Simulation summary

Na4Pt3O8 [R-3m], (01-12) slab
functional: r2SCAN
remark: may be polar
γ_surf: 1.1 J m⁻²

Ti6Fe7Al16 [Fm-3m], (100) slab
functional: r2SCAN
WF: 4.3 eV

Mn5W(PO4)6 [P1]
functional: r2SCAN+U
ΔHf: -2.3 eV/atom

Sc2VO5 [P1]
functional: HSE06
computed direct band gap: 2.30 eV
theoretical density: 4.18 g/cm³
energy relative to competing phases: 0 meV per atom